First-principles data

At the r2SCAN level, the (100) facet of orthorhombic copper germanium selenide (d_slab = 7.9 Å) shows a work function of 5.11 eV.